First-principles data

At the r²SCAN on r²SCAN+rVV10 geometries level, a surface Hf atom (bonded to 6 O, and to O of the adsorbate; 1.6 Å below the adsorbate-free surface's top heavy atom) beside reacted HCOOH (split into CHO2 (on Hf) and H (on N)) on amino-functionalized (001) facet of monoclinic-phase HfO2, carrying 3.8 NH2 bridges and 3.8 OH bridges per nm² (coverage = 0.95/nm2) (remark: the surface is metastable, as it has a lower form; other products may be lower) shows a ground-state Bader charge of Hf of 2.63 e and a QTAIM charge of Hf in the presence of the core hole, including the hole's charge of 2.78 e.